| Compound | Space group | Case | Functional | δ(Ru) relative to metallic Ru [mm/s] | e²qQ for Ru [mm/s] |
|---|---|---|---|---|---|
| tetragonal FeRu₄Zn₂Ge | P4/mmm, no. 123 | 99Ru Mössbauer effect | r2SCAN | -0.45 | 0.12 |